Compound, Space group, Case, Method, Remark, Result
Pb5CdSe3Te3, P3m1, -4.5% biaxial strain in the (11-20) plane, DFT (r2SCAN), doubtful: two programs disagree under PBEsol, elastic strain energy 33.05 meV/atom
Co1 Cu1 Ru2 W4, Amm2, "ε = +2% along [001], all other strain components zero", DFT (r2SCAN), -, average nearest-neighbor distance 2.683 Å; minimum distance from Ru to its nearest neighbors 2.698 Å; longest Ru–X distance (X = first-shell neighbor) 2.775 Å